First-principles data

We ran PBEsol on MnP-type iron arsenide in Pnma, No. 62 (under biaxial strain of -3% in the (001) plane) and found that its longest distance from Fe to its first shell of neighbours is 2.475 Å and its strain normal to the (001) plane is 2.672 %. When HfTi in R-3m, No. 166 is calculated with PW91 (remark: doubtful: it includes the strain energy of another functional's geometry), the formation energy is 0.13 eV/atom. When Co2NiSi6 in P-3m1, No. 164 is calculated with PBE, the lattice constant a is 3.793 Å, the lattice constant c is 9.339 Å, the density is 4.924 g/cm³, the mean distance to the nearest neighbour is 2.305 Å, the shortest distance from Si to its first shell of neighbours is 2.285 Å and the longest distance from Si to its first shell of neighbours is 2.691 Å. We ran HSEsol on InB2N3 in Fmm2, No. 42 and found that its calculated smallest direct gap is 4.149 eV. When wurtzite copper(I) chloride in P6_3mc, No. 186 (+3% biaxial strain in (0001), no Poisson relaxation) is calculated with LDA, the energy relative to the unstrained cell is 13.54 meV/atom and the mean in-plane stress, positive in tension is 3.748 GPa. We ran PBE on tantalum pentoxide in I4/mmm, No. 139 and found that its lattice constant a is 5.292 Å, its lattice constant c is 9.628 Å, its density is 5.443 g/cm³ and its mean distance to the nearest neighbour is 1.922 Å. When Ta2O5 (phase not stated) is measured, the density is 8.2 g/cm³ (printed as specific gravity). When ZrTaC2 in R-3m (-2% uniaxial strain along [0001]) is calculated with PBEsol, the volume is 11.6 Å³/atom. When a sheet of HfTiSe6 (on the lattice of HfTiS6) is calculated with PBEsol, the density of states within about 0.2 eV of the Fermi level is 0.294 states/eV per atom.